Computed values

[RPBE on r2SCAN+rVV10 geometries] Ta (single atom) / free-standing 1L h-BN with tetravacancy (1 B + 3 adjacent atoms missing) (remark: not checked against measurements; leaving the opening costs more): barrier to cross the sheet from its landing position = 0.03 eV
[r2SCAN] cubic C (space group #227), uniaxial tension along [100] superimposed on a constant hydrostatic pressure of 8 GPa, other stress components relaxed, stress and strain relative to the hydrostatic state: shortest C–C bond length at peak stress among bonds present in the unstrained crystal = 1.76 Å, largest separation of initially neighboring carbon atoms at the highest stress reached = 1.76 Å
[HISS] wurtzite AlN, N_Al, M_tot = 1 μ_B at q = -3, M_tot = 0 μ_B at q = -4, metastable state at q = -3 (remark: an unsure charge correction; one vibration describes it poorly; such values missed their lab check): dimensionless Huang–Rhys coupling constant S for the defect relaxing in charge state -3 from its charge -4 geometry = 35, effective vibrational energy ħΩ of the charge -3 state along the -3/-4 configuration coordinate = 47 meV, dimensionless Huang–Rhys coupling constant S for the defect relaxing in charge state -4 from its charge -3 geometry = 24, effective vibrational energy ħΩ of the charge -4 state along the -3/-4 configuration coordinate = 52 meV, PL band width W(0 K) for hole capture by the -4 state = 0.47 eV
[r2SCAN + Landauer transport] O at the asymmetric 31° grain boundary (-5 -3 4)/(-3 2 1) in θ-CuAl2, minimum-energy arrangement found, solute density 5.44 atoms nm⁻² (remark: this method missed its lab check on pure metals' clean boundaries; the solute changed the boundary's structure): segregation-induced change in GB specific resistance = 0.473 fΩ m², RA product = 1.47 fΩ m², average reflection probability R for electrons incident from the (-5 -3 4) grain = 58.9 %, average reflection probability R for electrons incident from the (-3 2 1) grain = 57.6 %, specific Landauer conductance (per unit area) = 0.3956 ×10¹⁵ S/m²
[r2SCAN] Ge:P (Fd-3m, [P] = 2.0×10²⁰ cm⁻³, 0.463% of Ge sites), periodically repeated neutral impurity with -43m point symmetry, at the pure host's r2SCAN lattice constants (remark: not checked against measurements): interatomic distance from P averaged over its first nearest neighbors (1NN) = 2.429 Å, P offset from the regular lattice position = 0.00 Å, mean nearest-neighbour distance at the substitution site in the pristine host = 2.458 Å
[DD-r2SCAN] periclase (MgO), Pt_Mg, global-minimum configuration found for each charge state (remark: not checked against measurements): trap level Et − Ev (+1/0) = 4.23 eV, pressure coefficient of the (+1/0) transition level relative to the valence band maximum = 16 meV/GPa, pressure coefficient of EC − ε(+1/0) = 49 meV/GPa
[TASK on r2SCAN geometries] In-site-doped In2O3 (Ia-3) with [Ge]/([Ge] + [In]) = 3.12% (9.5×10²⁰ cm⁻³), periodic neutral impurity centers of point group -3, first coordination shell of 6 O, pristine r2SCAN lattice vectors, non-SOC calculation (remark: the same calculation in HSE06 missed its lab check; another form is close in energy, and other methods may prefer it): computed energy gap change of the dopant-free host with an equal number of excess electrons in a homogeneous neutralizing background = -0.053 eV, blue shift of the absorption edge of the undoped host at the same electron concentration in jellium = 1.084 eV, Drude effective mass of the pure host with as many conduction electrons on a homogeneous positive background = 0.395 m_e, unscreened Drude plasma energy with the dopants replaced by jellium at the same free-electron density = 1.83 eV
[PBE0-D3(BJ)//ωB97X-D3(BJ)] dissociation of gaseous Mo(C6H6)(CO)3 into Mo(CO)3 and C6H6 (remark: not checked against measurements): ΔE_diss(0 K) = 2.56 eV
[r2SCAN+rVV10] Rh(100) substrate with a pseudomorphic Nb coating, 3-monolayer film: work function = 4.72 eV, min. distance, first deposited layer to substrate rhodium atoms = 2.80 Å, Bader charge per atom in the first layer = 0.47 e, absolute Hirshfeld spin moment per atom of the top layer = 0.00 Bohr magnetons, εd − EF (top layer) = 0.86 eV
[rev-vdW-DF2//r2SCAN+rVV10] amorphous Ta2O5 with 4.7 OH per nm², reaction MoCl5 → MoCl4* + Cl* at a full inhibitor layer of acetylacetone (enol) (bound by Hacac + OH* → C5H7O2* + H2O; 3.1 per nm²), less one molecule per cell,, 1.27 nm² cell (remark: not checked against measurements; from a constrained structure, not a true saddle; one patch of a glass that a learned potential made; the reference layer relaxed to a lower form; the slab has a lower form): transition-state level, with the zero of energy at the separated reactants = -0.70 eV, Ea from the adsorbed state = 0.54 eV
[rev-vdW-DF2 on r2SCAN+rVV10 geometries] one copper atom on an unsupported, defect-free monolayer of 1H-MoS2 (remark: not checked against measurements): barrier to cross the sheet from its landing position = 4.16 eV
[r2SCAN-D4//ωB97X-D3(BJ)] gaseous ZrCl3(Me-amd), name: trichloro(N,N'-dimethylacetamidinato)zirconium (remark: not checked against measurements): vertical ionisation energy (VIE) = 8.38 eV, adiabatic ionization energy = 7.98 eV, EA_v = 0.51 eV, adiabatic electron affinity EA_ad = 0.81 eV, anion vertical detachment energy = 1.07 eV